A (100)-oriented surface of Tl2Te3 (C2/c) (top layer a half-occupied layer of Te, then Tl) was studied in r²SCAN+rVV10, where its tensile surface stress averaged over directions equals 0.3 N/m.